DFT results

splitting of adsorbed H₂ into 2 hydrogen adatoms on the (110) surface of molybdenum precovered with 2.3 ethylcyclopentadienyl ligands per square nanometer, 1.75 nm² cell / RPBE//rev-vdW-DF2 (remark: the saddle has no imaginary mode on a rigid slab; the saddle is mainly another motion than the bond's breaking) / E_TS − E(separately adsorbed products) 1.07 eV / energy of the activated complex relative to the reactant in the gas phase 0.29 eV
Langmuir–Hinshelwood step Si₂H₆* + I* → SiH₃SiH₂* + HI* on I-precovered (5.9 I per nm²), Si-terminated Mo₃Si(110), 1.35 nm² cell / rev-vdW-DF2 (remark: this method missed its lab check on clean surfaces' barriers; the barrier may be too high, as the path starts above the reactants' lowest state; the layer rearranges into a higher form than its reference, and a lower one may exist) / E_TS − E(separately adsorbed products) 1.20 eV
O₂(ads) → 2 O(ads) on Rh(211) with 5.6 preadsorbed Cl atoms per nm², 1.07 nm² cell / r2SCAN+rVV10//rev-vdW-DF2 (remark: the same calculation in rev-vdW-DF2 missed its lab check on clean surfaces' barriers; the saddle is mainly another motion than the bond's breaking; the slab's lower magnetic state isn't used) / E_TS − E(separately adsorbed products) 2.09 eV / change in transition-state energy from the clean surface, with both energies relative to the gas 0.81 eV
dissociation of adsorbed H₂ into 2 H adatoms on Ir(211) at an acetylacetonate coverage of 2.2 nm⁻², 1.82 nm² cell, acac: acetylacetonate / optB88-vdW//rev-vdW-DF2 (remark: the same calculation in rev-vdW-DF2 missed its lab check on clean surfaces' barriers; the saddle is mainly another motion than the bond's breaking) / E_TS − E(separately adsorbed products) 0.92 eV / energy of the activated complex relative to the reactant in the gas phase 0.10 eV